Calculated properties

Compound & Space group & Functional & Remark & Formation energy [eV/atom] \\
\hline
ordered In$_{0.6}$Ga$_{0.2}$Al$_{0.2}$P & R3m & r2SCAN meta-GGA & - & -0.4 \\
PdAgSn$_2$Al$_2$ & P-6m2 & DFT (PBEsol) & doubtful: it includes the strain energy of another functional's geometry & -0.1 \\
InGa$_5$As$_6$ & Cm & DFT (PBE) & - & -0.3 \\
ordered PbZr$_{0.5}$Hf$_{0.5}$O$_3$ & P4/mmm & DFT (PBE) & - & -2.4 \\
TaCo6Ge6 & P6/mmm & MACE-MPA-0 (machine-learned potential) & - & -0.2 \\
zinc blende Si$_{0.5}$Ge$_{0.5}$ & F-43m & SCAN & - & 0.0 \\
CSiO4 & Cmmm & DFT (PBEsol) & - & -1.1 \\
Fe$_2$PtNi & Pmmm & DFT-LDA & - & -0.1 \\
HfMoCN & R3m & DFT (PBEsol) & - & -0.9 \\
Pb$_3$Si & P-6m2 & DFT-LDA & doubtful: it includes the strain energy of another functional's geometry & 0.3 \\
MgZnO2 & P3m1 & DFT (PBE) & - & -2.0 \\
Pt$_2$PdTiSi$_4$ & Pm & PET-OMat-S (machine-learned potential) & - & -0.6 \\
Ba2SrSn3O9 & Cmmm & RPBE & doubtful: it includes the strain energy of another functional's geometry & -2.0 \\
LaBiAl$_2$O$_6$ & I-42m & DFT (PBEsol) & - & -2.8 \\
Hf2Ti3VN6 & Cm & PET-OMAD-S (machine-learned potential) & - & -1.8 \\
PbMnCl$_6$ & Pmma & r2SCAN meta-GGA & doubtful: it includes the strain energy of another functional's geometry & -1.0 \\
Ba$_2$TiVO$_6$ & P4/mmm & DFT (PBEsol) & - & -3.0 \\
NaBiSe$_2$ & R3m & DFT (PBE) & doubtful: it includes the strain energy of another functional's geometry & -0.6 \\
Be2Pb2As3P & R3m & DFT (PBE) & doubtful: it includes the strain energy of another functional's geometry & 0.1 \\
Pd4SnN4 & P-43m & DFT (PBE) & doubtful: it includes the strain energy of another functional's geometry & 1.1 \\
Ba$_2$ZrGeO$_6$ & Amm2 & r²SCAN+rVV10 & - & -3.1 \\
NbPt2Te6 & C2/m & PET-OMat-S (machine-learned potential) & doubtful: it includes the strain energy of another functional's geometry & -0.3 \\
AgAuTe & Cmcm & PBEsol+D3(BJ) & doubtful: it includes the strain energy of another functional's geometry & 0.2 \\
Cs$_2$NaPb$_3$I$_9$ & P-3m1 & DFT (PBE) & - & -1.0 \\